First-principles data

C8H8N4S [P-1] was studied in HSE06, where its theoretical direct band gap equals 3.47 eV and its theoretical band gap with SOC equals 3.34 eV.
AgTaCl6 [R-3] was studied in r²SCAN+rVV10, where its minimum Ta–Cl interatomic distance equals 2.36 Å and its minimum Ag–Cl interatomic distance equals 2.70 Å.
TmMgInBr6 [P-31c] was studied in r²SCAN+rVV10, where its E_f equals -1.65 eV atom⁻¹.
Within r²SCAN, LaFeNi2 [R-3m] is found to have a ħω_p (intraband, unscreened) of 2.33 eV, a lowest principal unscreened plasma frequency of 1.42 eV, a lowest plasmon frequency of 8.71 eV, a solar energy absorption of an opaque layer of 41 %, a light transmittance τ_v of a 10 nm layer of 20 % and a hyperbolic bandwidth of 0.00 eV.